Calculated properties

Rb2MgCl2I2 in I4/mmm, no. 139, I-site Br (Br(I)), substitution level 1/10 | HSE | computed widest gap near the Fermi level 4.676 eV | computed gap between filled and empty levels 4.676 eV
V13Pd3 in Amm2, neutral V vacancy (site 1 of 7), 32-atom cell, V-rich | r²SCAN | defect formation energy 2.79 eV
YScSb(100) surface in P4/nmm, no. 129, film 4.3 angstroms in thickness | MS-PBEl | density of states within about 0.2 eV of the Fermi level 1.441 states/eV per atom
In5As4Sb in Imm2, no. 44 | GGA-PBEsol (remark: without LO-TO splitting) | top optical phonon 218 cm⁻¹
Nb2Ru in I4/mmm, no. 139, neutral N at an interstitial site (N(i)), ruthenium-rich, 27 atoms/cell | r²SCAN | defect formation energy -1.34 eV
Y2SSeH2 in P-3m1, no. 164 | GGA-PBEsol | elastic Debye temperature 492.2 K
TiPd5Sb in P4/mmm, neutral Ti vacancy, 28-atom cell, from the pure elements | HSE (remark: doubtful: it includes the strain energy of another functional's geometry) | defect formation energy 2.35 eV
Ba4SnP in P4/mmm, (101) surface, 13.7 Å film | GGA-PBEsol | density of states within about 0.2 eV of the Fermi level 0.664 states/eV per atom
CoNi2Cu2 in P-3m1, no. 164 | PET-OMat-S (machine-learned potential) | volume 11.2 Å³ per atom
FeNiCu2 in P4mm, no. 99 | r²SCAN | energy of formation 0.03 eV per atom
Hf5VNb2Co4 in I4/mmm | r²SCAN | net moment 0.47 μB per atom
Zr2Ti2As4TeSe3 in C2, no. 5 | PET-OMAD-S (machine-learned potential) | volume 19.4 Å³ per atom
Ga5AlP3Sb3 in Pmm2, no. 25, neutral Al-on-P antisite (Al(P)) (site 3 of 3), 24-atom supercell, elemental reference states | HSE (remark: doubtful: it includes the strain energy of another functional's geometry) | defect formation energy 3.37 eV
InSbSe in Pm, no. 6, free-standing 2D crystal, 1L | GAM | computed smallest direct gap 1.631 eV
BaSr4Ca8 in C2/m, (100) surface, 18.9 Å film | GGA-PBEsol | density of states within about 0.2 eV of the Fermi level 1.416 states/eV per atom
VAlF5(001) surface in Immm, no. 71, film 3.8 angstroms in thickness | HSEsol | largest spin moment on one atom 2.513 μB
Cs3CdBr5 in I4/mcm, neutral Cs vacancy (11-fold site), 36-atom cell | r²SCAN | net spin moment of the cell 1 μB | largest spin moment on one atom 0.290 μB
ZrNi2Si2 in I4/mmm | MS-PBEl | density of states within about 0.4 eV of the Fermi level 0.589 states/eV per atom
ScGa3Al2N6 in P-4m2, neutral N vacancy (site 2 of 3), 48-atom cell, from the pure elements | r2SCAN+rVV10 | defect formation energy 5.11 eV
D019 MoCo3 in P63/mmc, Re substituting for Mo, 1 in 6 | HISS | density of states within about 0.4 eV of the Fermi level 0.412 states/eV per atom | spin polarisation near the Fermi level 3.96 % | net spin moment of the cell 35.31 μB | largest spin moment on one atom 1.988 μB
SbTe in P-3m1, no. 164, Sb-site As (As(Sb)) (site 1 of 3), substitution level 1/24 | B1WC (remark: doubtful) | computed widest gap near the Fermi level 0.334 eV | computed gap between filled and empty levels 0.334 eV
NaInGe in F-43m | GGA-PBEsol | density of states within about 0.4 eV of the Fermi level 0.108 states/eV per atom
Mn3Co(110) surface in P4/mmm, no. 123, film 5.9 angstroms in thickness | SevenNet-l3i5 (machine-learned potential) | surface energy 2.26 J/m²
Pd5CuSn2 in Pbam, no. 55, neutral Sn-on-Pd antisite (Sn(Pd)) (site 2 of 3), 32-atom supercell, elemental reference states | TM (remark: doubtful: it includes the strain energy of another functional's geometry) | defect formation energy 0.93 eV
BaCa3Ge2(110) surface in Pmc21, no. 26, film 8.6 angstroms in thickness | LDA | ionization potential 2.63 eV
MgPd6Ag5 in C2/m, no. 12 | HSE | density of states within about 0.4 eV of the Fermi level 0.271 states/eV per atom
InGa5BAs7 in R3m, Cd substituting for In, 1 in 4 | N12 (remark: doubtful: it includes the strain energy of another functional's geometry) | substitution energy 0.54 eV
TiVC in I-4m2, no. 119 | r²SCAN | computed band gap 0.00 eV
Pt3AuZn2 in P4/mmm, (110) surface, 8.0 Å film | PET-MAD-S 1.6 (machine-learned potential) | surface energy 1.62 J/m²
Ba2SeTe(010) surface in Pmmn, no. 59, film 16.9 angstroms in thickness | HSE | electron affinity 2.26 eV
Sc3Ir2Co in Cmmm, no. 65 | PET-OMat-S (machine-learned potential) | energy of formation -0.81 eV per atom
CsKNa2Te2 in P4mm, no. 99, neutral Na-site vacancy (V(Na)), 24-atom supercell, elemental reference states | LDA (remark: doubtful: it includes the strain energy of another functional's geometry) | defect formation energy 2.59 eV